According to PBEsol, YCuSTe [P21/c] has a directionally averaged hole effective mass (harmonic mean) of 0.421 m_0, an arithmetic mean of the Voigt and Reuss shear moduli of 34.95 GPa, a VRH-averaged elastic modulus E of 90.52 GPa, a Poisson's ratio νH in the Hill approximation of 0.295 and a longitudinal sound speed in the polycrystalline material of 4.387 km/s. According to AK13, LiBa₂Sr₂B₃N₆ [Fmmm] has a directionally averaged hole effective mass (harmonic mean) of 0.931 m_0. According to r²SCAN+rVV10, In7GaSe8 [R3m] has a directionally averaged hole effective mass (harmonic mean) of 0.219 m_0. At the r2SCAN level, AlSbO₄ [Pnc2] shows a directionally averaged hole effective mass (harmonic mean) of 2.149 m_0. At the AM05 level, Li2BeGeSe4 [I-4] shows a directionally averaged hole effective mass (harmonic mean) of 0.459 m_0. According to rVV10, a sheet of ZrPtSSe3 [Cm] (1 layer) (remark: doubtful) has a directionally averaged hole effective mass (harmonic mean) of 0.369 m_0. According to PBEsol, Hf₂TiSiC₄ [P3m1] (remark: doubtful) has a directionally averaged hole effective mass (harmonic mean) of 3.838 m_0. At the EV93 level, Au3TaSe2S2 [Cmm2] shows a directionally averaged hole effective mass (harmonic mean) of 0.520 m_0. According to HSE06, the strontium calcium nickel sulfide Sr₇CaNi₂S₁₂ [R32] has a directionally averaged hole effective mass (harmonic mean) of 0.660 m_0 and a ΔH_mix relative to Ca₄NiS₆ (R3̄c) and Sr₄NiS₆ (R3̄c) of -10.03 meV atom⁻¹. According to LDA, a 2D form of lead zinc telluride PbZnTe₂ [P3m1] (number of layers: 1) has a directionally averaged hole effective mass (harmonic mean) of 1.015 m_0. According to mBEEF, LaAgSeTe [R3̄m] has a directionally averaged hole effective mass (harmonic mean) of 0.833 m_0. At the HSE06 level, the sodium aluminum lead oxide NaAlPb₂O₆ [R3] (remark: doubtful) shows a directionally averaged hole effective mass (harmonic mean) of 3.000 m_0. At the WC level, the strontium zinc oxide SrZnO₂ [Cmcm] shows a directionally averaged hole effective mass (harmonic mean) of 1.011 m_0 and a maximum zone-centre phonon frequency ω_max of the modelled cell of 667.6 cm-1. At the HSE06 level, Sr₂Pb₄TeSe₅ [C2] shows a directionally averaged hole effective mass (harmonic mean) of 0.241 m_0 and a ΔH_mix relative to SrPb₂Te₃ (Immm) and SrPb₂Se₃ (Immm) of 9.848 meV atom⁻¹. According to rVV10, a 2D form of InGaSSe [P3m1] (2-layer slab) has a directionally averaged hole effective mass (harmonic mean) of 1.882 m_0. According to HISS, a sheet of Ge2ZrF8 [C2/m] (1 layer) (remark: doubtful) has a directionally averaged hole effective mass (harmonic mean) of 1.823 m_0.